Calculated properties

Calculations on AuAg<sub>4</sub>In in P3m1 with PET-OMAD-S (machine-learned potential) yield a G<sub>Hill</sub> of 27.76 GPa, a Young's modulus E in the Hill approximation of 76.59 GPa, a stiffness matrix element C11 of 139.2 GPa, a stiffness matrix element C12 of 100.4 GPa, a stiffness matrix element C13 of 79.45 GPa and a stiffness matrix element C33 of 154.9 GPa.